formula; space group; case; theory; remark; result
cubic CdTe; No. 216; in tension along [100], other stresses relaxed; DFT-PBEsol; -; "true axial stress σ_t under 15% tensile strain 4.83 GPa; true axial stress σ_t under 17.5% tensile strain 5.79 GPa; true axial stress σ_t under 20% tensile strain 6.77 GPa; true axial stress σ_t under 22.5% tensile strain 7.73 GPa; true axial stress σ_t under 25% tensile strain 8.67 GPa; true axial stress σ_t under 27.5% tensile strain 9.55 GPa"
HF2⁻-induced rupture of the Si–Si bond in the model SiGe cluster Si(GeH3)2(OH)-SiH3 in water; -; 3 further explicit waters, etchant at 1 mol/L, associative path; ωB97M-V/SMD//B3LYP-D4; "this method missed its lab check; the change with temperature is unreliable"; "activation free energy at 80 °C (largest rise from the reactants or any earlier minimum) 85.6 kJ/mol; decadic logarithm of the Eyring–Polanyi rate per bond in s⁻¹ at 80 °C with etchant at 1 mol dm⁻³ 0.2"
am-In2O3; -; "In atom (bonded to 6 O; 3.73 Å from the defect) at an O vacancy (charge 0; the missing O was bonded to 4 In; nearest metals In at 1.8 Å, In at 2.0 Å, In at 2.6 Å, In at 3.0 Å and In at 3.7 Å)"; DFT-r2SCAN; "not checked against measurements; a learned potential made the glass; it may ionize in a larger cell; with the core hole its sign may differ"; "In 1s BE shift (initial state only) vs. mean In BE of the defect-free film -0.12 eV; initial-state indium 1s core-electron binding energy minus that of the same atom without the defect -0.13 eV"
non-crystalline Al2O3 with 7.2 surface OH groups per square nanometer; -; "reaction C2H5S* → C2H4 + S* + H* at a full inhibitor layer of ethanethiol (bound by EtSH + OH* → C2H5S* + H2O; 4.5 per nm²), 1.11 nm² cell"; transition-state theory on r²SCAN+rVV10; "this method missed its lab check on layers' densities and losses; one patch of a glass that a learned potential made; the slab has a lower form; with estimated vibrations"; "log10 of the site-normalised net rate (s⁻¹) at 150 °C, parallel reactions not considered -13.7; log10 of the site-normalised net rate (s⁻¹) at 250 °C, parallel reactions not considered -8.5; log10 of the site-normalised net rate (s⁻¹) at 350 °C, parallel reactions not considered -5.0; log10 of the site-normalised net rate (s⁻¹) at 450 °C, parallel reactions not considered -2.4"
zinc blende Ga0.75Sc0.25N with O on 12.5% of the anion sites and compensating vacancies on 4.17% of the cation sites; -; stress-free, one quasi-random Ga34Sc12N42O6 cell; DFT (LDA); not checked against measurements; lattice parameter a 4.541 angstrom
H2O_ads on ruthenium (10-11); -; -; detailed balance with unit sticking on rev-vdW-DF2; this method missed its lab check on binding energies; "base-10 logarithm of the desorption rate constant in s⁻¹ at 200 °C 8.6; base-10 logarithm of the desorption rate constant in s⁻¹ at 300 °C 9.6; base-10 logarithm of the desorption rate constant in s⁻¹ at 400 °C 10.3"
gaseous WFCl4; -; name: tetrachlorofluorotungsten; ωB97X-D3(BJ); -; "net atomic charge of tungsten in the Hirshfeld scheme 0.61 e; net atomic charge of fluorine in the Hirshfeld scheme -0.14 e; least positive Hirshfeld partial charge among the chlorine atoms -0.17 e; maximum Hirshfeld partial charge among the Cl atoms -0.06 e; net Hirshfeld spin population at the W site 0.74; net Hirshfeld spin population at the F site 0.00"
the gas-phase dissociative electron attachment e⁻ + InMe2(vinyl) → InMe2 + C2H3⁻; -; -; ωB97M-V//ωB97X-D3(BJ); not checked against measurements; thermodynamic energy threshold E_thr at 0 K 2.40 eV
metathesis reaction In(CH3)3 + SiH2Cl2 → InH(CH3)2 + SiHCl2CH3 in the gas phase; -; -; transition-state theory with Eckart tunneling on ωB97M-V//ωB97X-D3(BJ); not checked against measurements; "log10 of the reaction efficiency k/k_coll at 100 °C in the high-pressure limit -17.9; log10 of the reaction efficiency k/k_coll at 200 °C in the high-pressure limit -15.5; log10 of the reaction efficiency k/k_coll at 300 °C in the high-pressure limit -13.9; log10 of the reaction efficiency k/k_coll at 400 °C in the high-pressure limit -12.7"
Ir(acac)2(ad) → Ir(acac)(ad) + acac(ad) on the (211) face of iridium; -; acac: acetylacetonate; optB88-vdW//rev-vdW-DF2; this method puts whole depositions too far uphill; Δ_rE for separately adsorbed species -0.40 eV
indium at the [1-10] tilt Σ11 (113) symmetric coincidence-site-lattice grain boundary in FCC Cu; -; one solute atom per 0.85 nm²; DFT-r2SCAN; not checked against measurements; solute energy at the most stable free-surface site on either side of the fracture, relative to substitutional solution in bulk Cu (negative = segregates) -1.31 eV
SiMe3(NHSiMe3) adsorbed on bare RuAl(110); -; coverage 1.00 per nm², intact; r²SCAN+rVV10; at best metastable, as a reacted form is lower in r2SCAN+rVV10; "adsorbate charge state from Bader charge analysis (net charge, electron gain negative) -0.01 e; change in work function on adsorption (ΔΦ) -0.92 eV"
amorphous Ga2O3; -; "O atom (bonded to 3 Ga; 3.48 Å from the defect) at interstitial H (charge -1; as a hydroxyl; nearest metals Ga at 2.5 Å, Ga at 2.6 Å, Ga at 2.6 Å, Ga at 2.7 Å and Ga at 3.0 Å)"; HSE06 on r²SCAN geometries; "such values missed their lab check; a learned potential made the glass; metals trap two of the electrons, and in HSE06 such forms are almost never as stable as charge +1"; ¹⁷O quadrupolar coupling constant C_Q 5.94 MHz
amorphous indium zinc oxide with an atomic In:Zn ratio of 1:1; -; "O atom (bonded to 2 In and 1 Zn; to 3 In and 1 Zn without the defect; 3.85 Å from the defect) at an O vacancy holding two H (charge 0; as two H on metals; the missing O was bonded to 2 In and 1 Zn; nearest metals Zn at 1.9 Å, In at 2.0 Å, In at 2.1 Å, In at 3.1 Å and In at 3.4 Å)"; DFT-r2SCAN; "such values missed their lab check; a learned potential made the glass; includes a lasting rearrangement of the glass"; "¹⁷O quadrupolar coupling constant C_Q -3.37 MHz; electric field gradient asymmetry parameter 0.87"
M-phase (P21/c) HfO2 (-111) film with 3 layers of metal ions and vacuum on both sides; -; with 4 H2O taken up on each face per 44 Å² cell; HSE06 on r²SCAN+rVV10 geometries; not checked against measurements; E_form from bulk monoclinic P21/c and free molecular H2O at 0 K -140.2 meV per cation
amorphous oxide with a metal composition of In:Ga:Zn = 1:1:2; -; "O atom (bonded to 2 In and 2 Zn; 3.63 Å from the defect) at interstitial H (charge -1; as H on metal; nearest metals Zn at 1.7 Å, Zn at 1.7 Å, Ga at 2.5 Å, Zn at 3.0 Å and Ga at 3.2 Å)"; DFT-r2SCAN; "not checked against measurements; a learned potential made the glass; usually not the lowest form at this charge; without the cell's charged background, about 0.2 eV higher per unit of positive charge; with the core hole its sign may differ"; "O 1s BE shift (initial state only) vs. mean O BE of the defect-free film 0.00 eV; initial-state oxygen 1s core-electron binding energy minus that of the same atom without the defect -0.03 eV"
amorphous SiO2 with a methylated surface, used as a model of SiOCH, having 2.8 Si-CH3 and 1.4 OH per square nanometer; -; "reaction Si(nBu)(OH)3 → C4H11O3Si* + H* (by O-H scission, opening one of the surface's Si-O bonds; Si(nBu)(OH)3 = butyltrihydroxysilane), 1.45 nm² cell"; r²SCAN+rVV10; "one patch of a glass that a learned potential made; the slab may have a lower form"; "newly formed H-O bond length in the product 0.97 angstrom; newly formed O-Si bond length in the product 1.60 angstrom"
Sn in place of one Ta atom 0.8 Å below the Si-terminated TaSi2(10-12) surface; -; Sn relaxes off the site; rev-vdW-DF2; "this method missed its lab check on pure metals; reference state: metastable, as a structure with a displaced host atom lies lower"; segregation energy ΔE_seg referenced to a like site 4.2 Å beneath the surface (negative values favour this site) -3.26 eV
EtCpH adsorbed on Al/Ni-terminated NiAl(110); -; EtCpH: 1-ethylcyclopentadiene; rev-vdW-DF2; this method missed its lab check; "adsorption energy E_ads (negative = bound) -0.78 eV; formation energy relative to CH4(g) and H2(g) 6.33 eV"
C at the coincidence interface of Al(111) with Al2-terminated α-Al2O3(0001); -; one solute atom per 0.83 nm², matched at 3:1 surface cells, rotated by 30°, Al2O3 strained by 2.8% and 2.8%; DFT-PBEsol; "the same calculation in r2SCAN missed its lab check; an idealized interface, with no sites tried inside the Al2O3; the interface's composition is only metastable; a lower, rearranged form isn't counted; the fracture surfaces are metastable; the conductor would break within itself first"; Rice-Wang change in work of separation per solute atom, solute on the Al fracture surface (negative if embrittling) 0.36 eV
rutile TiO2 supercell (8 formula units) with 1 Ge substituting for Ti; -; (110) film at +2% biaxial strain, space group Cm, the ideal rutile cell's axes a ≤ b; DFT-PBEsol; "not checked against measurements; functionals disagree on whether it's polar; for one orientation of the dopants; undoped rutile TiO2 comes out much too soft; includes local shifts around the defects"; "average polar displacement of Ti along a 0.021 angstrom; mean polar displacement Δ_Ti along b 0.021 angstrom; average polar displacement of Ti along c 0.043 angstrom"
gaseous c-Si6H12; -; name: cyclohexasilane; ωB97X-D3(BJ); -; energy of zero-point vibrations 2.864 eV
V_O defect in the interface region of a-Al2O3 on a-InGa3Zn2O8; -; 0.4 Å into the amorphous Al2O3 from interface 2; DFT-r2SCAN; "one site in one model; one charge is only metastable; a nearby site is lower; a lower state of another sort isn't counted; includes a wider rearrangement of the stack; a lower structure may be missing; the same calculation in HSE06 missed its lab check"; Fermi level above the amorphous InGa3Zn2O8 VBM at which charge states +2 and 0 have equal formation energy 2.60 eV
Br2 adsorbed on Si(100)-(2×1), with one OH and one H on each dimer, and every OH on the same side of the row; -; coverage 0.85 per nm², intact; r²SCAN+rVV10; at best metastable, as a reacted form is lower in r2SCAN+rVV10; "length of the shortest adsorbate-to-surface Br-O bond 2.54 angstrom; smallest H-acceptor separation among surface-donated O-H···Br hydrogen bonds 2.50 angstrom; largest Δr(Br–Br) upon adsorption 0.048 angstrom"
bcc Mo(110) / 4 atomic planes of fcc Al(111) / bcc Mo(110) junction; -; listed from the bottom up, strained by up to 2.8%, close-packed rows parallel; DFT-PBEsol; "the same calculation in r2SCAN missed its lab check; an idealized interface; a layer is distorted or partly rebuilt"; Dupré work of adhesion of the Al/upper Mo interface 4.07 J/m²
fluorinated monoclinic ZrO2(-111), with 18.0 F per nm²; -; etch step HCl(g) → Cl (on 1 Zr) + H (on 1 O) (HCl splitting its H-Cl bond, starting over Zr and O), 1.33 nm² cell; r²SCAN+rVV10; "not checked against measurements; a higher saddle may lie on the way; the saddle covers only a later part of the step; the saddle covers only part of the step; the surface is metastable, as it has a lower form"; E_a (reverse) 0.07 eV
gas-phase reaction SnCl3(NH2) → SnCl2(NH2) + Cl; -; -; PBE0-D3(BJ); -; "R(Sn-Cl_LG) in the reactant, LG = leaving group 2.312 angstrom; total WMBO to the leaving ligand 0.80; relaxed force constant of the cleaved bond, before cleavage 229 N/m; Bader fragment charge of the leaving ligand before dissociation -0.56 e; bond snapping energy (electronic, unrelaxed fragments) 358 kJ/mol"
wurtzite GaN with Y on 16.7% of the cation sites; -; (0001) film at -2% biaxial strain, one quasi-random Ga40Y8N48 cell; DFT-PBEsol; not checked against measurements; longitudinal sound velocity v_33^D 7.18 km/s
gas-phase dissociative electron attachment e⁻ + GeMe3(OSiMe3) → GeMe3⁻ + OSiMe3; -; -; ωB97M-V//ωB97X-D3(BJ); not checked against measurements; thermodynamic energy threshold E_thr at 0 K 3.56 eV
AlMe2Cl adsorbed on GaN(0001), with three Cl for every four top Ga atoms; -; coverage 0.95 per nm², intact; RPBE-D3//r²SCAN+rVV10; "not checked against measurements; the slab has an unscreened polarization field; counts from the monomer, though the vapour can be largely dimers; at best metastable, as a reacted form is lower in r2SCAN+rVV10; a bond of the surface opens"; adsorption energy (negative if bound) -0.49 eV
cubic Ge; No. 227; in biaxial tension in (110), equal strains in the plane, free along its normal; DFT-r2SCAN; -; "perpendicular strain ε_⊥ at an in-plane biaxial strain of 0.8% -0.3 %; perpendicular strain ε_⊥ at an in-plane biaxial strain of 2% -0.7 %; perpendicular strain ε_⊥ at an in-plane biaxial strain of 4% -1.3 %; perpendicular strain ε_⊥ at an in-plane biaxial strain of 6% -1.8 %; perpendicular strain ε_⊥ at an in-plane biaxial strain of 8% -2.3 %; perpendicular strain ε_⊥ at an in-plane biaxial strain of 10% -2.7 %"
amorphous indium zinc oxide with an atomic In:Zn ratio of 1:5; -; "Zn atom (bonded to 4 O; 3.28 Å from the defect) at an O vacancy holding two H (charge 0; as two H on metals; the missing O was bonded to 1 In and 3 Zn; nearest metals Zn at 2.0 Å, Zn at 2.1 Å, In at 2.4 Å, Zn at 2.6 Å and Zn at 2.6 Å)"; HSE06 on r²SCAN geometries; "such values missed their lab check; a learned potential made the glass"; ⁶⁷Zn quadrupolar coupling constant C_Q -16.5 MHz